First-principles data

Compound & Case & Method & Remark & Energy of reaction with all species adsorbed separately [eV] \\
\hline
CH2* → CH* + H* on Ir(111) precovered with 3.9 C/nm² & periodic surface cell of 1.03 square nanometres & r2SCAN+rVV10//rev-vdW-DF2 & not checked against measurements; an adsorbed state may be short-lived; the layer rearranges into a lower form than its reference; the search may have missed a lower arrangement of the layer & -0.50 \\
the reaction AlH2Cl* → AlHCl* + H* on Al-terminated RuAl(100) & - & r2SCAN+rVV10//rev-vdW-DF2 & this method puts whole depositions too far uphill & 0.92 \\